Simulation summary

According to r2SCAN+rVV10, ordered Mg0.2Zn0.8Se (P3m1) has a shear modulus of 25 GPa and a Young's modulus of 67 GPa.
According to r2SCAN, Zr30GaSn18Si5 (R-3m) has a shear modulus of 79 GPa and a Young's modulus of 193 GPa.
According to r2SCAN+U, MnTeO3 (Pnma) has a shear modulus of 45 GPa and a Young's modulus of 114 GPa.
According to r2SCAN, UCo5 (R-3m) (no spin) has a shear modulus of 34.7 GPa and a Young's modulus of 99.1 GPa.
At the r2SCAN+rVV10 level, L21 Co2ZnGe shows a shear modulus of 88 GPa and a Young's modulus of 230 GPa.
According to r2SCAN+rVV10, Ho4OsTe (P21/m) has a shear modulus of 29 GPa and a Young's modulus of 76 GPa.
At the r2SCAN level, Co2N (Pnnm) shows a shear modulus of 98 GPa and a Young's modulus of 252 GPa.
At the r2SCAN level, MnSiF6 (R-3) shows a shear modulus of 29 GPa and a Young's modulus of 63 GPa.
At the r2SCAN+U level, LaWBO6 (P21) shows a shear modulus of 40 GPa and a Young's modulus of 107 GPa.
At the r2SCAN+rVV10 level, CdIn4As4S (R3m) shows a shear modulus of 26 GPa and a Young's modulus of 68 GPa.
At the r2SCAN+D4 level, Ac4Ir2I (R-3m) shows a shear modulus of 17 GPa and a Young's modulus of 43 GPa.
According to r2SCAN, NbSiO4 (Amm2) has a shear modulus of 76 GPa and a Young's modulus of 192 GPa.
At the r2SCAN level, Sc3TiO6 (Ia-3) shows a shear modulus of 80 GPa and a Young's modulus of 211 GPa.
According to r2SCAN, ReGe2 (C2/m) has a shear modulus of 104 GPa and a Young's modulus of 260 GPa.
According to PBEsol, YCu8Ga7O16 (C2/m) has a shear modulus of 56 GPa and a Young's modulus of 150 GPa.
At the r2SCAN level, LiPt3B (P-62m) shows a shear modulus of 53 GPa and a Young's modulus of 146 GPa.
According to r2SCAN, CuAlP2S6 (P21/c) has a shear modulus of 18 GPa and a Young's modulus of 46 GPa.
According to r2SCAN, Zr8O2N3 (C2/m) has a shear modulus of 109 GPa and a Young's modulus of 273 GPa.
At the r2SCAN level, CaAl2Se2S2 (Cccm) shows a shear modulus of 22 GPa and a Young's modulus of 56 GPa.
According to r2SCAN, Ni5Si (Cmmm) has a shear modulus of 100 GPa and a Young's modulus of 261 GPa.
At the r2SCAN level, TaPt2Be (P4/mmm) shows a shear modulus of 121 GPa and a Young's modulus of 312 GPa.
According to r2SCAN+rVV10, La2Mg7 (P-3m1) has a shear modulus of 25 GPa and a Young's modulus of 61 GPa.
According to r2SCAN+rVV10, ordered CsSe0.5S0.5 (P21/c) has a shear modulus of 6 GPa and a Young's modulus of 15 GPa.
According to r2SCAN+rVV10, LuBiTe3 (R3m) has a shear modulus of 20 GPa and a Young's modulus of 50 GPa.